{"formula": "a-InGaZnO₄ model prepared by cooling at 3 K/ps", "case": "Ga atom (bonded to 4 O; 3.13 Å from the defect) at interstitial H (charge -1; as H on metal; nearest metals Zn at 1.7 Å, Zn at 1.9 Å, In at 2.2 Å, Ga at 2.7 Å and Ga at 3.1 Å)", "xc": "DFT-r2SCAN", "remark": "such values missed their lab check; a learned potential made the glass; usually not the lowest form at this charge; includes a lasting rearrangement of the glass", "quadrupole coupling C_Q of ⁷¹Ga [MHz]": 14.2, "field-gradient asymmetry η": 0.65}